DFT results

Task: estimate the r2SCAN on r2SCAN+rVV10 geometries result for an unsupported (211) nanosheet comprising 3 cationic layers of antipolar Pbca-ZrO2 (indexed on a 10.1 × 5.3 × 5.1 Å cell, bare) (remark: not checked against measurements).
Answer: surface energy (mean of both faces) 1.25 J/m2, E_rel (reference: bulk monoclinic P21/c) 630.2 meV per cation, energy of the uncleaved crystal above the bulk monoclinic phase (space group P21/c) 39.8 meV per cation and absolute value of the vacuum-level discontinuity across the film 0.00 eV

Q: What does r2SCAN+rVV10 give for a free-standing Hf0.5Zr0.5O2 slab (parent phase: polar orthorhombic Pca21, orientation: (010), cation layers: 6) (polar axis c, Hf and Zr in alternate planes, with 1 H2O taken up on each face per 27 Å² cell) (remark: this method missed its lab check)?
A: The surface energy (mean of both faces, relative to the crystal and free H2O at 0 K) is 0.97 J/m2 and the binding energy per adsorbed H2O relative to the pristine film (negative for favorable binding) is -2.040 eV.

Q: What does HSE06 on r2SCAN+rVV10 geometries give for a free-standing (011) slab of monoclinic (P21/c) HfO2 with 6 cation layers (bare) (remark: not checked against measurements)?
A: The surface energy (mean of both faces) is 1.60 J/m2, the E_rel (reference: bulk monoclinic P21/c) is 621.9 meV per cation and the absolute value of the vacuum-level discontinuity across the film is 0.00 eV.